Simulation summary

the gas-phase dissociative electron attachment e⁻ + Cu(NH2)(acac) → Cu(acac) + NH2⁻, acac: acetylacetonato; ωB97M-V//ωB97X-D3(BJ) (remark: not checked against measurements; the double hybrid and the other functionals disagree); thermochemical threshold energy at 0 K 1.68 eV
the gas-phase dissociative electron attachment e⁻ + Ni(CO)2(py) → Ni(CO)(py)⁻ + CO, py: pyridine; r2SCAN-D4//ωB97X-D3(BJ) (remark: not checked against measurements; the double hybrid and the other functionals disagree); thermochemical threshold energy at 0 K 0.77 eV
the gas-phase dissociative ionization e⁻ + In(iPr)3 → In(iPr)2⁺ + iPr + 2 e⁻; r2SCAN-D4//ωB97X-D3(BJ) (remark: not checked against measurements); thermochemical threshold energy at 0 K 7.45 eV
loss of O⁻ from SOI2 on gas-phase electron attachment to leave neutral SI2; PBE0-D3(BJ)//ωB97X-D3(BJ) (remark: not checked against measurements); thermochemical threshold energy at 0 K 2.54 eV
Cl⁻ formation from gaseous GaCl(PH3) by electron-induced ion-pair dissociation, leaving Ga(PH3)⁺; ωB97M-V//ωB97X-D3(BJ) (remark: not checked against measurements); thermochemical threshold energy at 0 K 6.44 eV
appearance of Cl⁺ from gaseous GeCl3(NCO) under electron impact (co-products: GeCl2(NCO) + 2 e⁻); r2SCAN-D4//ωB97X-D3(BJ) (remark: not checked against measurements); thermochemical threshold energy at 0 K 16.77 eV
gas-phase ion-pair production with cation rearrangement (e⁻ + SnCl3(NC4H8) → SnCl3⁻ + NC4H8⁺ + e⁻), ligand: pyrrolidino; B2GP-PLYP-D3(BJ)//ωB97X-D3(BJ) (remark: not checked against measurements); thermochemical threshold energy at 0 K 3.60 eV
electron-induced breakup of a free MoHCl2 molecule into structurally rearranged MoHCl⁺, a neutral chlorine atom and 2 outgoing electrons; ωB97M-V//ωB97X-D3(BJ) (remark: not checked against measurements); thermochemical threshold energy at 0 K 11.99 eV
loss of O⁻ from SeO2F on gas-phase electron attachment to leave neutral SeOF; PBE0-D3(BJ)//ωB97X-D3(BJ) (remark: not checked against measurements); thermochemical threshold energy at 0 K 1.10 eV
gas-phase dissociative electron attachment e⁻ + GeMe(OMe) → GeMe + OCH3⁻; ωB97M-V//ωB97X-D3(BJ) (remark: not checked against measurements); thermochemical threshold energy at 0 K 2.35 eV
the gas-phase dissociative ionization e⁻ + AlH2(nBu) → AlH(nBu) + H⁺ + 2 e⁻; r2SCAN-D4//ωB97X-D3(BJ) (remark: not checked against measurements); thermochemical threshold energy at 0 K 17.04 eV
gas-phase dissociative ionization e⁻ + TMDSO → (CH3)2SiHOSi(CH3)2 + H⁺ + 2 e⁻, parent molecule: 1,1,3,3-tetramethyldisiloxane; ωB97M-V//ωB97X-D3(BJ) (remark: not checked against measurements); thermochemical threshold energy at 0 K 17.52 eV